Calculated properties

crystal; symmetry; functional; energy of formation [eV per atom]
ZrRh2Au; P4/mmm; TM; -0.68
Ta2PdAuAl2; C2/m; r2SCAN; -0.39